DFT results

DFT-PBEsol predicts that LaLu3N2Se2F2 [Cm] (-1% biaxial strain in the (010) plane) has a lowest optical-branch frequency at the BZ center (negative for an imaginary mode) of 64.95 cm^-1, a mean clamped-ion dielectric constant of 6.379 and a long-wavelength index of refraction (isotropic average) of 2.526. DD-r2SCANH predicts that Cs3ClBr2 [P-3m1] has a computed bandgap energy of 7.58 eV. DFT-HSE06 gives Ni7Ge [Fm-3m] a net magnetization of 0.65 Bohr magnetons per atom. r2SCAN+rVV10 predicts that BaFeSeO6 [P312] (remark: doubtful) has a harmonic mean of the directional hole effective masses of 3.031 m_0.